Simulation summary

ordered InAs<sub>0.5</sub>Sb<sub>0.5</sub> (110) (Pmc2<sub>1</sub>), 7.7 Å film by TM → electron affinity (EA) 3.86 eV
MgPb<sub>2</sub>Sn<sub>2</sub>S<sub>5</sub> (11-20) (R3m), 8.0 Å film by LDA → electron affinity (EA) 3.42 eV
SrO<sub>2</sub> (100) (Cmcm), 7.7 Å film by HSE06 → electron affinity (EA) 1.20 eV
Sr<sub>2</sub>OsH<sub>6</sub> (110) (Fm-3m), 8.0 Å film by r²SCAN → electron affinity (EA) 1.94 eV
MgSbSe2Br (C2/m), (110) surface, 11.3 Å film by HSE06 → electron affinity (EA) 3.94 eV
Cs<sub>2</sub>Sb<sub>2</sub>Al<sub>2</sub>O<sub>7</sub> (10-10) (P-3m1), 9.9 Å film by HSE06 → electron affinity (EA) 2.29 eV
Sr2PbO4-type Cd<sub>2</sub>SnO<sub>4</sub> (010), 9.9 Å film by vdW-DF3-opt2 → electron affinity (EA) 5.38 eV
Cs2HOCl (P21/m), (010) surface, 9.3 Å film by WC → electron affinity (EA) 1.31 eV
SrSnO<sub>3</sub> (110) (Cmcm), 12.2 Å film by r²SCAN → electron affinity (EA) 2.61 eV
SrH<sub>2</sub>PbO<sub>2</sub>Br<sub>2</sub> (010) (Cm), 8.1 Å film by PBEsol → electron affinity (EA) 2.40 eV
AlN (110) (P4<sub>2</sub>/mnm), 16.8 Å film by HSE12s → electron affinity (EA) 2.82 eV; vs lab value: AlN (wurtzite, P63mc): electron affinity 1.9 eV (298 K)
Sc<sub>2</sub>CrF<sub>8</sub> (110) (C2/m), 10.2 Å film by HSE06 → electron affinity (EA) 3.23 eV
TiSiO<sub>4</sub>, (010)-oriented film, about 9 Å thick (on the ordered crystal's own axes) by r²SCAN → electron affinity (EA) 5.43 eV
Pb<sub>3</sub>Sn<sub>2</sub>S<sub>3</sub>Se<sub>2</sub> (100) (I4mm), 8.4 Å film by optPBE-vdW → electron affinity (EA) 3.72 eV
PtS2, sheet by revTPSS → electron affinity (EA) 4.46 eV
Ag2HgSnS3Te (Cm), (010) surface, 16.3 Å film by HSE06 → electron affinity (EA) 4.96 eV
CuGe<sub>2</sub>As<sub>3</sub> (010) (Cc), 11.9 Å film by HSE06 → electron affinity (EA) 4.66 eV
NaTlO2 (I41/amd), (101) surface, 8.5 Å film by r²SCAN → electron affinity (EA) 3.49 eV
Sn<sub>2</sub>HfSiO<sub>6</sub> (R3), free-standing 2D crystal, 1 layer by r²SCAN → electron affinity (EA) 1.70 eV
ordered CdS<sub>0.5</sub>Se<sub>0.5</sub> (001) (Pmmn), 7.8 Å film by r²SCAN → electron affinity (EA) 4.83 eV
CaAuSb, (10-10) film, about 8 Å thick by PBEsol → electron affinity (EA) 4.20 eV
Nb<sub>3</sub>TeCl<sub>7</sub>, neutral Cl vacancy (site 3 of 3) in a sheet, 33-atom cell by r²SCAN (remark: doubtful) → electron affinity (EA) 4.79 eV
NaBC (11-20) (P6<sub>3</sub>/mmc), 8.4 Å film by r2SCAN+D3(BJ)-ATM → electron affinity (EA) 1.72 eV
Cd<sub>4</sub>ZnS<sub>3</sub>Se<sub>2</sub> (010) (Cm), 8.2 Å film by vdW-DF-cx → electron affinity (EA) 4.07 eV